Within hybrid DFT (HSE06), an ultrathin sheet of InTe in P63/mmc (2 layers) is found to have an E_vac − E_CBM of 3.8 eV.
Within PBE+D3(BJ), the neutral B vacancy in Al2BP3 in I-4m2 (30-atom cell, from the pure elements) (remark: doubtful: it includes the strain energy of another functional's geometry) is found to have a ΔEf of 2.4 eV.
Within DFT (PBE), neutral Mo on the W site (site 2 of 2) in MoNbS8W2 in Pmm2 (24-atom cell, from the pure elements) (remark: doubtful: it includes the strain energy of another functional's geometry) is found to have a ΔEf of -0.1 eV.
Within PBE+D3, the AgLiS (100) surface in Cmcm (9.0 Å film) is found to have an ionization potential of 5.1 eV.
Within hybrid DFT (HSE06), Al2SeS in R3m is found to have a calculated largest energy gap near the Fermi level of 1.975 eV and a calculated occupied-unoccupied gap of 1.975 eV.
Within HSE06@PBE, the Al2O7Si2 (001) surface in C2/c (4.4 Å film) is found to have a calculated minimum direct energy gap of 5.571 eV.
An ultrathin sheet of γ-GaSe in R3m (3 layers) was studied in GLLB-SC, where its electron effective mass m* equals 0.15 m_0.
the L10 NiPd (110) surface (3.8 Å film) was studied in DFT (r2SCAN), where its total magnetic moment per atom equals 0.6 μ_B/atom.
Mo5Ta in P4/mmm was studied in DFT (PBE), where its mean density of states in a window of roughly ±0.4 eV centred on EF equals 0.565 states/eV per atom.
Experimentally, N4Si3 (amorphous) has an electron affinity of 2.1 eV. Within PBE+D3(BJ), the β-N4Si3 (0001) surface (5.9 Å film) is found to have an E_vac − E_CBM of 3.8 eV.
Within DFT (PBE), substitutional Ti on the Sc site in InO3Sc in R-3 (25% Ti) is found to have a unit cell dimension a of 5.451 Å, a unit cell dimension c of 14.63 Å, an avg. dopant–NN distance (6 neighbors) of 2.047 Å and a relative change in mean atomic volume of -0.452 %.
Measurements on CdO3Sn (perovskite) find a band gap of 3.0 eV. Within hybrid DFT (HSE06), CdO3Sn in C2/m is found to have a calculated Eg of 2.4 eV.
Substitutional Br on the Te site in Te2Zr in P-3m1 (under -0.75% of biaxial strain in the (0001) plane, 5.56% Br) was studied in DFT-LDA (remark: doubtful: the k-mesh, or the interpolation on it, may be too coarse), where its mean density of states in a window of roughly ±0.4 eV centred on EF equals 0.370 states/eV per atom.
the NbO4Y (100) surface in P21 (10.4 Å film) was studied in DFT (PBE), where its average nearest-neighbor distance equals 1.989 Å, its film thickness t from the outermost nuclear positions equals 9.665 Å and its shortest nearest-neighbor distance equals 1.812 Å.
The neutral Si vacancy in α-quartz O2Si (27-atom cell) was studied in DFT (PBEsol), where its mean outward displacement of first-shell atoms from the defect site equals -0.147 Å and its maximum host-atom displacement Δr_max equals 0.540 Å.
Within DFT (PBE), the As2MgSn (11-20) surface in R3m (8.6 Å film) is found to have an average nearest-neighbor distance of 2.580 Å, a film thickness t from the outermost nuclear positions of 7.432 Å and a shortest nearest-neighbor distance of 2.514 Å.